Calculated properties

DFT (r2SCAN) gives the 10 O atoms (those within 4 Å of the defect) at an O vacancy holding one H (charge +1; as H on metal; the missing O was bonded to 1 In, 1 Ga and 1 Zn; nearest metals Ga at 1.6 Å, Zn at 2.1 Å, In at 2.5 Å, Zn at 3.0 Å and In at 3.6 Å) in underdense amorphous InGaZnO4 of density 5.24 g/cm³ (remark: not checked against measurements; a learned potential made the glass; without the cell's charged background, about 0.2 eV higher per unit of positive charge) a mean initial-state O 1s core-level shift (CLS) in binding energy vs. the same atoms without the defect of 0.16 eV.
r2SCAN-D4/SMD//B3LYP-D4 gives the aqueous cleavage of the Si-N bond of Si(NH2)2(OH)-NHSiH3 (a cluster model of silicon nitride) by NH2OH (by its O) (3 further explicit waters, etchant at 1 mol/L, associative path) (remark: this method missed its lab check; the change with temperature is unreliable; probably overstates the barrier, as another protonated group would leave first; ωB97M-V's Si-N barriers are far below those from measured etch rates) a log10 of the pseudo-first-order Eyring rate constant per bond in s⁻¹ at 80 °C and 1 mol/L etchant of 4.0.
transition-state theory on rev-vdW-DF2//r2SCAN+rVV10 gives tetrakis(dimethylamido)hafnium adsorbed on a full inhibitor layer of acetic acid (bound by AcOH → C2H3O2* + H*; 3.2 per nm²) on clean C54-TiSi2(001) surface (1.57 nm² cell) (remark: not checked against measurements; the slab has a lower form; with estimated vibrations) an Arrhenius desorption activation energy of the intact molecule at 250 °C of 0.68 eV, a log10 of the molecular desorption rate constant in s⁻¹ at 150 °C of 11.0 and a log10 of the molecular desorption rate constant in s⁻¹ at 250 °C of 12.6.
r2SCAN+rVV10 gives a t-HfO2 (101) slab in vacuum (P42/nmc, 5 cation layers) (indexed on a 3.6 × 3.6 × 5.2 Å cell, with 3 H2O taken up on each face per 45 Å² cell) (remark: not checked against measurements; it may have no barrier to the lower form; only metastable) an effective coordination number (ECoN) of cation layer 1, counted from the surface (average of the two surfaces) of 6.0, an effective coordination number (ECoN) of cation layer 2, counted from the surface (average of the two surfaces) of 6.3 and an effective coordination number (ECoN) of cation layer 3, counted from the surface (average of the two surfaces) of 6.4.
DFT (r2SCAN) gives an O atom (bonded to 2 In and 1 Zn; 2.74 Å from the defect) at an O vacancy holding two H (charge 0; as two H on metals; the missing O was bonded to 4 In; nearest metals In at 2.1 Å, In at 2.1 Å, In at 2.3 Å, In at 2.5 Å and In at 3.5 Å) in amorphous In-Zn mixed oxide with a molar In-to-Zn ratio of 1:1 (remark: not checked against measurements; a learned potential made the glass; includes a lasting rearrangement of the glass; with the core hole its sign may differ) an initial-state chemical shift of the O 1s binding energy from its mean in the defect-free film of -0.23 eV and an O 1s binding energy shift without final-state effects, relative to the same atom in the absence of the defect of 0.13 eV.
r2SCAN+rVV10 gives Hf(NEt2)4 adsorbed on bare Ru(0001) (coverage 0.63 per nm², intact) (remark: this method missed its lab check) an Ead (negative values indicate attraction to the surface) of -3.35 eV.
transition-state theory on optB88-vdW//r2SCAN+rVV10 gives the reaction O-H* + MoCl5 → O-MoCl4* + HCl at a full inhibitor layer of trimethoxy(phenyl)silane (bound by SiPh(OMe)3 + H* → SiC8H11O2* + CH4O; 2.1 per nm²), less one molecule per cell, on amorphous SiO2 film surface with an areal OH density of 4.1/nm² (1.45 nm² cell, gas at 10 Pa) (remark: not checked against measurements; one patch of a glass that a learned potential made; the reference layer relaxed to a lower form; the slab has a lower form; with estimated vibrations) an Arrhenius Ea of the reaction from the adsorbed state at 400 °C of 1.19 eV, a base-10 logarithm of the unimolecular rate constant from the adsorbed state in s⁻¹ at 400 °C of 4.3, a log10 of the rate constant of the reverse reaction in s⁻¹ at 400 °C of 5.3, an Ea,des of the gaseous product at 400 °C (Arrhenius) of 0.28 eV, a log10 of the first-order rate constant for desorption of the gaseous product in s⁻¹ at 400 °C of 12.2 and a lg of the reactive collision probability at the surface at 400 °C of -3.4.
r2SCAN on r2SCAN+rVV10 geometries predicts that a surface Si atom (bonded to 5 Ni; level with the surface's top heavy atom; one of 4 alike) of bare Pnma-NiSi(010) (shortest cell edge along b) (remark: the thin slab distorts; the surface is metastable, as it has a lower form) has a ground-state QTAIM charge of Si of 0.32 e and a QTAIM charge of Si in the presence of the core hole, including the hole's charge of -0.37 e.
hybrid DFT (HSE06) predicts that wurtzite-structure GaN with 12.5% of its cation sites occupied by B (stress-free, one quasi-random Ga42B6N48 cell, single domain) (remark: not checked against measurements; functionals disagree widely) has a piezoelectric coefficient e33 of 0.38 C m⁻².
r2SCAN+rVV10 gives an MFM capacitor of tetragonal (P4mm) KNbO3 (001) with its Ni-terminated NiAl(001) top and bottom electrodes shorted (17 cation planes thick, ending in NbO2, CsCl-type NiAl strained to fit the film, abrupt single-domain model, at the interface that the polarization points toward) (remark: not checked against measurements) a N_contacts/A for O(film)–Ni(electrode) of 12.7 per nm², a shortest O(film)–Ni(electrode) distance of 1.91 Å, an average O(film)–Ni(electrode) bond length of 1.91 Å, a N_contacts/A for Nb(film)–Ni(electrode) of 25.4 per nm², a shortest Nb(film)–Ni(electrode) distance of 2.73 Å and an average Nb(film)–Ni(electrode) bond length of 2.73 Å.
HSE06//r2SCAN+rVV10 predicts that a single C adatom on uncoated MgO(100) (remark: the same calculation in r2SCAN+rVV10 missed its lab check on barriers; assumes that the spin changes freely along the path) has an Ed (hopping, easiest direction) of 1.479 eV.
hybrid DFT (HSE06) predicts that a vacancy on the C sublattice paired with substitutional Al on the Si site in 4H-SiC (4H polytype, charge 0, spin 1/2, on the hexagonal site of C and the quasi-cubic site of Si, about Cs symmetry, nucleus: Si with 3 C at 1.87 to 1.90 Å, 3.22 Å from the atom with the most spin, mean of 2 alike) (remark: the isotropic part lacks core polarization) has a ²⁹Si A-tensor principal component of least magnitude of -56.5 MHz, a middle principal silicon-29 HFC value by magnitude of -58.7 MHz and a ²⁹Si principal hyperfine coupling constant of largest magnitude of -87.8 MHz.